Simulation summary

compound	symmetry	case	functional	remark	surface energy [J/m²]
orthorhombic Ti2BN(111)	No. 63	-	r²SCAN+rVV10	-	2.4
cubic Sc2OsPt(311)	No. 225	-	r²SCAN+rVV10	-	2.6
cubic BaSrPb2O6(110)	No. 225	-	r2SCAN	perhaps lowered by a distortion	1.1
monoclinic K3In4Bi4(100)	No. 12	-	r²SCAN+rVV10	-	0.4
cubic Fe7Pt(110)	No. 229	-	r2SCAN	-	2.4
MgPt5P	P4/mmm	(112) surface	r2SCAN	-	1.6
tetragonal Y2Ni4AlSi3(104)	No. 115	ISPIN = 1	PBEsol	-	2.0
HoPO4	I41/amd	(310) surface	r²SCAN+rVV10	-	1.2
hexagonal Nb5Ge3B(10-10)	No. 193	-	r2SCAN	-	2.0
tetragonal silver thiogallate(101)	-	-	r²SCAN+rVV10	-	0.6
monoclinic indium germanate(10-1)	No. 12	-	r2SCAN	-	1.2
orthorhombic HfMnSi(210)	No. 62	-	r2SCAN	-	2.0
orthorhombic bismuth tungstate(120)	No. 41	-	r2SCAN	perhaps lowered by a distortion	0.7
hexagonal Ta6Ga5(11-22)	No. 194	-	r2SCAN	-	2.3
GaAsO4	C2221	(110) surface	r2SCAN	-	0.8
monoclinic Ni3RuSi2(100)	No. 11	ISPIN = 1	r2SCAN	-	2.1